First-principles data

BEEF-vdW on rescaled rev-vdW-DF2 geometries run on Mo/Si-terminated tetragonal MoSi2(110) with one Mo atom at 0.1 Å depth replaced by P, P moves off-site on relaxation (remark: the same calculation in rev-vdW-DF2 missed its lab check on pure metals; metastable, as the impurity lies lower away from the site) finished: reaction energy of P-for-Mo substitution by PH3 gas, with 3/2 H2(g) and solid Mo as by-products = 1.02 eV, E_seg (vs. equivalent site 4.6 Å deep, negative when this site is preferred) = -3.55 eV
rev-vdW-DF2 run on F-doped Ir(100) (one substitutional dopant, site 3.8 Å below the surface) (remark: this method missed its lab check on pure metals; the real surface reconstructs, unlike this one) finished: formation energy of substitutional F on the Ir site relative to HF(g) − 1/2 H2(g) and Ir(s) = 4.39 eV